Calculated properties

r2SCAN predicts that the La-Fe-Sn compound La$_{3}$Fe$_{2}$Sn$_{7}$ (Cmmm, orthorhombic) has an electronic density of states at the Fermi level N(E$_{F}$) of 0.55 per eV per atom.
r2SCAN+rVV10 gives mercury cadmium telluride (HgCd$_{2}$Te$_{3}$) (Cmc2$_{1}$, orthorhombic) an E(VB) − E(VB−1) of 0.00 eV.
r2SCAN predicts that the Rb-In-Pb compound Rb$_{5}$InPb$_{8}$ (R-3m, rhombohedral) has a second-order elastic constant C$_{11}$ of 26.3 GPa, a second-order elastic constant C$_{12}$ of 8.9 GPa, a second-order elastic constant C$_{13}$ of 6.9 GPa, a second-order elastic constant C$_{33}$ of 35.2 GPa, a second-order elastic constant C$_{44}$ of 4.7 GPa and a second-order elastic constant C$_{14}$ of 2.1 GPa.
r2SCAN gives GdVO4 (I41/a) a nearest-neighbour V–O distance of 1.72 Å and a nearest-neighbour Gd–O distance of 2.39 Å.